DFT results

CsK2 (space group P6_3/mmc, no. 194), -3% biaxial strain in (0001), no Poisson relaxation by LDA => average nearest-neighbour interatomic distance 4.350 Å, smallest first-neighbour distance of cesium 4.826 Å, maximum first-shell bond length around cesium 5.340 Å
MnFePt6 (space group P4/mmm, no. 123), +1.5% biaxial strain in (100), no Poisson relaxation by PBEsol => average nearest-neighbour interatomic distance 2.743 Å, smallest first-neighbour distance of manganese 2.753 Å, maximum first-shell bond length around manganese 2.791 Å
vacancy-ordered double perovskite Cs2SnCl6 (space group Fm-3m), on the lattice of Tl2SnCl6 by PBE => average nearest-neighbour interatomic distance 2.726 Å, avg. NN distance at the Cs site (12 neighbors) 3.634 Å
Pb3Ge7 (space group R3m, no. 160), in the Sn3Ge7 lattice by PBEsol => average nearest-neighbour interatomic distance 2.518 Å, avg. NN distance at the Pb site (4 neighbors) 2.636 Å
crednerite (CuMnO2), under uniaxial strain of +1.5% in the [010] direction, other dimensions fixed by PBEsol => average nearest-neighbour interatomic distance 1.853 Å, smallest first-neighbour distance of oxygen 1.824 Å, maximum first-shell bond length around oxygen 1.941 Å
W3SnS6Se2 (space group Pm), +3% biaxial strain in the (001) plane, other dimensions held by PBE+D3(BJ) => average nearest-neighbour interatomic distance 2.467 Å, smallest first-neighbour distance of sulfur 2.386 Å, maximum first-shell bond length around sulfur 2.635 Å
GeSiAs2O (space group Cc), -3.6% biaxial strain in the (100) plane, other dimensions held by PBEsol => average nearest-neighbour interatomic distance 1.985 Å, smallest first-neighbour distance of arsenic 2.367 Å, maximum first-shell bond length around arsenic 2.459 Å
Y2Sc3N5 (space group C2/m), +3% biaxial strain in the (100) plane, other dimensions held by r2SCAN => average nearest-neighbour interatomic distance 2.275 Å, smallest first-neighbour distance of nitrogen 2.194 Å, maximum first-shell bond length around nitrogen 2.496 Å
GeBiSbTe4, sheet, +1% in-plane uniaxial strain perpendicular to the shortest lattice vector by PBE => average nearest-neighbour interatomic distance 3.006 Å, thickness t measured between outermost atomic centres 11.19 Å, smallest first-neighbour distance of tellurium 2.845 Å, maximum first-shell bond length around tellurium 3.319 Å, in-plane lateral strain -0.242 %
YPt2Sb2 (space group I4/mmm, no. 139) by PBE => average nearest-neighbour interatomic distance 2.815 Å, lattice parameter a 4.805 Å, lattice parameter c 10.07 Å, avg. NN distance at the Sb site (5 neighbors) 2.679 Å
WTiSe3Te, sheet by PBE => average nearest-neighbour interatomic distance 2.588 Å, thickness t measured between outermost atomic centres 3.528 Å, lattice parameter a 3.442 Å, b-axis length 6.045 Å, avg. NN distance at the Ti site (6 neighbors) 2.619 Å
ZnCO3 (space group R-3c), on the lattice of MnCO3 by r2SCAN => average nearest-neighbour interatomic distance 1.476 Å, avg. NN distance at the Zn site (6 neighbors) 2.185 Å
TiZrS4 (space group P3m1), +1.5% uniaxial strain along [11-20], other dimensions held by PBE+D3(BJ) => average nearest-neighbour interatomic distance 2.485 Å, smallest first-neighbour distance of titanium 2.430 Å, maximum first-shell bond length around titanium 2.459 Å
WNi (space group P4/mmm), -3.6% biaxial strain in the (001) plane, other dimensions held by PBEsol => average nearest-neighbour interatomic distance 2.556 Å, smallest first-neighbour distance of tungsten 2.556 Å, maximum first-shell bond length around tungsten 2.582 Å
RbAlSiO4 (space group P63), +3% uniaxial strain along [11-20], other dimensions held by PBE => average nearest-neighbour interatomic distance 1.868 Å, smallest first-neighbour distance of oxygen 1.638 Å, maximum first-shell bond length around oxygen 1.769 Å
PtAuAg2Zn4 (space group Pmmm, no. 47), in the PtAuCu2Zn4 lattice by PBEsol => average nearest-neighbour interatomic distance 2.627 Å, avg. NN distance at the Ag site (12 neighbors) 2.690 Å
spinel manganese chromite, in the CuCr2O4 lattice by PBEsol => average nearest-neighbour interatomic distance 1.963 Å, avg. NN distance at the Mn site (4 neighbors) 1.964 Å
Ga2Al3Sb5 (space group Cm), -4.5% biaxial strain in the (001) plane, other dimensions held by PBE => average nearest-neighbour interatomic distance 2.604 Å, smallest first-neighbour distance of antimony 2.597 Å, maximum first-shell bond length around antimony 2.638 Å
lithium bismuthate (LiBiO3) (space group R-3, no. 148), in the LiNbO3 lattice by r2SCAN => average nearest-neighbour interatomic distance 2.011 Å, avg. NN distance at the Bi site (6 neighbors) 2.090 Å
WTiO4 (space group Cmmm, no. 65), under uniaxial strain of +3% in the [010] direction, other dimensions fixed by PBE => average nearest-neighbour interatomic distance 2.003 Å, smallest first-neighbour distance of oxygen 1.977 Å, maximum first-shell bond length around oxygen 2.103 Å
Fe4Co3Pd (space group Im-3m), on the lattice of Fe4Co3Ni by PBEsol => average nearest-neighbour interatomic distance 2.425 Å, avg. NN distance at the Pd site (8 neighbors) 2.425 Å
Na2Si2O5 (space group P4/mmm), +1% biaxial strain in the (100) plane, other dimensions held by PBE => average nearest-neighbour interatomic distance 1.896 Å, smallest first-neighbour distance of oxygen 1.702 Å, maximum first-shell bond length around oxygen 1.767 Å
NbWCN (space group P3m1), +2.25% biaxial strain in the (0001) plane, other dimensions held by PBE => average nearest-neighbour interatomic distance 2.232 Å, smallest first-neighbour distance of niobium 2.299 Å, maximum first-shell bond length around niobium 2.303 Å
ZrVSi2 (space group Pmmm, no. 47), in the ZrHfSi2 lattice by PBEsol => average nearest-neighbour interatomic distance 2.721 Å, avg. NN distance at the V site (12 neighbors) 2.923 Å
HZO (HfZrO4) (space group Pc, no. 7), +1.5% biaxial strain in (100), no Poisson relaxation by PBE => average nearest-neighbour interatomic distance 2.097 Å, smallest first-neighbour distance of oxygen 2.059 Å, maximum first-shell bond length around oxygen 2.355 Å
GaCu2Zn (space group P4/mmm, no. 123), in the NiCu2Zn lattice by PBE => average nearest-neighbour interatomic distance 2.547 Å, avg. NN distance at the Ga site (12 neighbors) 2.572 Å
WNbTe4, sheet, in-plane strain: +2%, biaxial by PBEsol => average nearest-neighbour interatomic distance 2.737 Å, thickness t measured between outermost atomic centres 3.770 Å, smallest first-neighbour distance of tellurium 2.715 Å, maximum first-shell bond length around tellurium 2.813 Å
HfZrTi2Nb2N6 (space group P3m1), +2.4% biaxial strain in the (0001) plane, other dimensions held by PBEsol => average nearest-neighbour interatomic distance 2.203 Å, smallest first-neighbour distance of titanium 2.140 Å, maximum first-shell bond length around titanium 2.232 Å
MgSnAs2 (space group Ima2), on the lattice of MgSnSb2 by PBE => average nearest-neighbour interatomic distance 2.809 Å, first-shell ⟨d⟩ at the As site 3.250 Å
MnBi2Te4 (space group R-3m, no. 166), under uniaxial strain of -4.5% in the [11-20] direction, other dimensions fixed by PBE+D3(BJ) => average nearest-neighbour interatomic distance 2.921 Å, smallest first-neighbour distance of tellurium 2.813 Å, maximum first-shell bond length around tellurium 3.047 Å
CaTe (space group Fm-3m), on the lattice of SrTe by PBEsol => average nearest-neighbour interatomic distance 3.308 Å, avg. NN distance at the Ca site (6 neighbors) 3.308 Å
Ga3AlN2As2 (space group P3m1, no. 156), in the Ga3AlN2P2 lattice by PBEsol => average nearest-neighbour interatomic distance 2.049 Å, avg. NN distance at the As site (4 neighbors) 2.318 Å